First-principles data

Calculations on the etch step ClF3(g) → ClF2 (near the surface, with no covalent bond to it) + F (on 1 Se), where the ClF2 is held as an anion (ClF3 breaking its Cl-F bond) on monolayer WSe2 (1.51 nm² supercell) with r²SCAN+rVV10 yield a F-Cl distance at the transition state (a bond that the reaction breaks) of 1.85 Å.